Within PBEsol, polar orthorhombic (Pca21) ZrO2 with Mg on 6.25% of the cation sites and compensating vacancies on 3.12% of the O sites ((111) film at 0% biaxial strain, one quasi-random Zr30Mg2O62 cell, uniform polarization reversal through the tetragonal structure) (remark: the same calculation in r2SCAN+rVV10 missed its lab check; the tetragonal structure is distorted; real films switch at far lower fields) is found to have an ideal coercive field from the steepest point of the switching energy profile, forward of 6.8 MV/cm and an E_c (intrinsic, max. path slope, backward) of 5.8 MV/cm.
Within r2SCAN+rVV10, polar orthorhombic (Pca21) Hf0.5Zr0.5O2 with Ta on 12.5% of the cation sites and N on 6.25% of the anion sites (stress-free, one quasi-random Hf14Zr14Ta4O60N4 cell, uniform polarization reversal with oxygen crossing the cation planes, through Pbcm) (remark: this method missed its lab check; real films switch at far lower fields) is found to have an ideal coercive field from the steepest point of the switching energy profile, forward of 15.3 MV/cm and an E_c (intrinsic, max. path slope, backward) of 15.5 MV/cm.